Calculated properties

amorphous InGaZnO4 quenched at 3 K/ps, Zn atom (bonded to 4 O; 3.51 Å from the defect) at interstitial H (charge +1; as a hydroxyl; nearest metals Zn at 2.4 Å, Zn at 2.5 Å, In at 2.6 Å, In at 2.8 Å and Ga at 3.3 Å) / r²SCAN (remark: not checked against measurements; a learned potential made the glass; without the cell's charged background, about 0.2 eV higher per unit of positive charge; with the core hole its sign may differ) / initial-state Zn 1s core-level binding energy shift relative to the Zn average in the defect-free film: 0.15 eV / change in the atom's initial-state Zn 1s binding energy on introducing the defect: -0.06 eV